Calculated properties

tetragonal Cs2MoOBr5 in #107 (biaxially strained by +1.5% in the (001) plane) was studied in CHGNet 0.3.0 (machine-learned potential), where its energy relative to the unstrained cell equals 0.387 meV/atom and its mean in-plane stress, positive in tension equals 0.107 GPa.